First-principles data

1. In₄GeS₄ [Pa-3]: r2SCAN meta-GGA shear modulus 19 GPa, Young's modulus 49 GPa
2. Mn6Ga2C [P4/mmm]: r2SCAN meta-GGA shear modulus 67 GPa, Young's modulus 164 GPa
3. InSbSe [Pbam]: r²SCAN+rVV10 shear modulus 14 GPa, Young's modulus 34 GPa
4. GdNiZn [P-62m]: r2SCAN meta-GGA shear modulus 34 GPa, Young's modulus 90 GPa
5. La₃Rh₄P₄ [Immm]: r2SCAN meta-GGA shear modulus 67 GPa, Young's modulus 173 GPa
6. Lu₂IrAg [Fm-3m]: r²SCAN+rVV10 shear modulus 41 GPa, Young's modulus 112 GPa
7. TbFe₆Ga₆ [Immm]: r2SCAN meta-GGA shear modulus 72 GPa, Young's modulus 182 GPa
8. Pd₃Se₈ [R-3]: r²SCAN+rVV10 shear modulus 15 GPa, Young's modulus 41 GPa